Computed values

Within DFT-r2SCAN, the (1 1 0) surface plane of Sr$_{2}$Cu$_{9}$Al intermetallic (space group No. 65) is found to have a molecular H$_{2}$O adsorption energy (DFT, r2SCAN) of -0.88 eV.
The (0 0 1) surface plane of TaNbW intermetallic (space group No. 42) was studied in DFT-r2SCAN, where its molecular H$_{2}$O adsorption energy (DFT, r2SCAN) equals -0.65 eV.
Within DFT-r2SCAN, AlB2-type B$_{2}$Zr(10$\bar{1}$1) surface (space group No. 191) is found to have a molecular H$_{2}$O adsorption energy (DFT, r2SCAN) of -0.85 eV.
Within DFT-r2SCAN, the (0 0 1) surface plane of barium antimonide BaSb$_{3}$ (space group No. 12) is found to have a molecular H$_{2}$O adsorption energy (DFT, r2SCAN) of -0.69 eV.
Within DFT-r2SCAN, the (012) surface of Ni3PdSi4 (space group P21/m) is found to have a molecular H$_{2}$O adsorption energy (DFT, r2SCAN) of -0.55 eV.
The (0 1 2) surface plane of manganese cobalt boride Mn$_{3}$CoB$_{4}$ (space group No. 6) was studied in DFT-r2SCAN, where its molecular H$_{2}$O adsorption energy (DFT, r2SCAN) equals -0.69 eV.
CNZr$_{4}$(1 1 0) surface (space group No. 74) was studied in DFT-r2SCAN, where its molecular H$_{2}$O adsorption energy (DFT, r2SCAN) equals -0.84 eV.
CsCl-type SbU(1 1 0) surface was studied in DFT-r2SCAN, where its molecular H$_{2}$O adsorption energy (DFT, r2SCAN) equals -0.88 eV.
The (1 0 0) surface plane of palladium selenide PdSe$_{2}$ (space group No. 205) was studied in DFT-r2SCAN, where its molecular H$_{2}$O adsorption energy (DFT, r2SCAN) equals -0.21 eV.
The (1 1 0) surface plane of Ti$_{2}$NbTl intermetallic (space group No. 63) was studied in DFT-r2SCAN, where its molecular H$_{2}$O adsorption energy (DFT, r2SCAN) equals -0.98 eV.
The (2 0 1) surface plane of titanium rhenium boride Ti$_{2}$ReB$_{2}$ (space group No. 127) was studied in DFT-r2SCAN, where its molecular H$_{2}$O adsorption energy (DFT, r2SCAN) equals -0.91 eV.
The (1 0 1) surface plane of La$_{2}$Ir$_{3}$Pb$_{5}$ intermetallic (space group No. 72) was studied in DFT-r2SCAN, where its molecular H$_{2}$O adsorption energy (DFT, r2SCAN) equals -0.77 eV.
Within DFT-r2SCAN, the (10$\bar{1}$4) surface plane of zirconium titanium nitride ZrTiN$_{2}$ (space group No. 166) is found to have a molecular H$_{2}$O adsorption energy (DFT, r2SCAN) of -0.71 eV.
A15 IrTi$_{3}$(1 1 1) surface was studied in DFT-r2SCAN, where its molecular H$_{2}$O adsorption energy (DFT, r2SCAN) equals -1.06 eV.
Within DFT-r2SCAN, the (101) surface of UNiGe (space group Pnma) is found to have a molecular H$_{2}$O adsorption energy (DFT, r2SCAN) of -0.80 eV.
The (001) surface of VFeAs2 (space group Pbcn) was studied in DFT-r2SCAN, where its molecular H$_{2}$O adsorption energy (DFT, r2SCAN) equals -0.47 eV.
Within DFT-r2SCAN, the (0 1 0) surface plane of barium iridium arsenide BaIrAs$_{2}$ (space group No. 63) is found to have a molecular H$_{2}$O adsorption energy (DFT, r2SCAN) of -0.75 eV.
Within DFT-r2SCAN, the (10$\bar{1}$0) surface plane of Tm$_{5}$MgIn$_{3}$ intermetallic (space group No. 193) is found to have a molecular H$_{2}$O adsorption energy (DFT, r2SCAN) of -1.03 eV.
Within DFT-r2SCAN, the (0 1 1) surface plane of manganese ruthenium arsenide MnRuAs$_{2}$ (space group No. 31) is found to have a molecular H$_{2}$O adsorption energy (DFT, r2SCAN) of -0.58 eV.
The (1 3 1) surface plane of iron cobalt boride FeCoB (space group No. 69) was studied in DFT-r2SCAN, where its molecular H$_{2}$O adsorption energy (DFT, r2SCAN) equals -0.64 eV.
The (0001) surface of AlB2 (space group P6/mmm) was studied in DFT-r2SCAN, where its molecular H$_{2}$O adsorption energy (DFT, r2SCAN) equals -0.78 eV.
Within DFT-r2SCAN, the (0 0 1) surface plane of Cu$_{21}$Ag$_{19}$ intermetallic (space group No. 1) is found to have a molecular H$_{2}$O adsorption energy (DFT, r2SCAN) of -0.30 eV.
The (5 1 0) surface plane of hafnium nitride Hf$_{5}$N$_{2}$ (space group No. 15) was studied in DFT-r2SCAN, where its molecular H$_{2}$O adsorption energy (DFT, r2SCAN) equals -1.00 eV.
Within DFT-r2SCAN, Fe3C-type Pt$_{3}$Si(0 1 1) surface is found to have a molecular H$_{2}$O adsorption energy (DFT, r2SCAN) of -0.48 eV.